Q: What does transition-state theory on optB88-vdW//r2SCAN+rVV10 (no better than guessing on published processes) give for the initial uptake of tricarbonyl(trimethylenemethane)ruthenium after the inhibitor trimethoxy(propyl)silane (100 Pa; a layer with a one-molecule gap in each cell wherever it stays) on bare TiN(100) versus amorphous SiO2 with 4.1 OH per nm² (p_precursor = 10 Pa) (remark: r2SCAN+rVV10 missed its lab check on sticking probabilities; first steps on ideal surfaces, not a film's selectivity; one patch of a glass that a learned potential made; the limits are for a further step that takes 1 s or no time; the reference surface relaxed to a lower form; the slab has a lower form; this approach missed its lab check on selectivity)?
A: The lower limit of lg(r_TiN(100)/r_SiO2) at 150 °C is -2.8, the lower limit of lg(r_TiN(100)/r_SiO2) at 250 °C is 4.6, the lower limit of lg(r_TiN(100)/r_SiO2) at 350 °C is 2.0, the upper limit of the common logarithm of the ratio of the uptake rate on the (100) surface of TiN to that on SiO2 at 150 °C is 4.6, the upper limit of the common logarithm of the ratio of the uptake rate on the (100) surface of TiN to that on SiO2 at 250 °C is 12.9 and the upper limit of the common logarithm of the ratio of the uptake rate on the (100) surface of TiN to that on SiO2 at 350 °C is 10.8.

Q: What does scalar-relativistic LDA give for the isolated neutral Mg–W diatomic system (lowest-energy state found, zero impact parameter, as a function of c.m. collision energy) (remark: not checked against measurements; lacks spin-orbit coupling, which matters here)?
A: The closest-approach distance at 1 eV is 2.056 Å, the closest-approach distance at 3 eV is 1.891 Å, the closest-approach distance at 10 eV is 1.588 Å, the closest-approach distance at 30 eV is 1.297 Å and the closest-approach distance at 100 eV is 1.013 Å.

Q: What does DFT-r2SCAN give for the Σ33 [1-10] symmetrical tilt boundary with a (441) boundary plane in f.c.c. aluminum (remark: not checked against measurements)?
A: The work of separation relative to the crystal's relaxed free surfaces is 1.62 J/m2 and the Griffith work of fracture of the perfect crystal on the boundary planes is 2.21 J/m2.

Task: estimate the r2SCAN+rVV10 result for one Xe atom on free-standing monolayer h-BN with a triangular nine-atom hole (six B and three N) whose 9 rim atoms each carry one H (remark: r2SCAN+rVV10 missed its lab check on the few such cases measured).
Answer: potential energy at the permeation saddle point relative to infinite gas–sheet separation 0.37 eV, physisorption energy E_phys (negative if exothermic) -0.198 eV and ΔE‡ for passage through the sheet from the physisorption well 0.56 eV